First-principles data

HSE06 hybrid DFT gives TaPt6Al in No. 123 a min. optical phonon freq. at Γ (imag. as negative) of 87.11 cm⁻¹.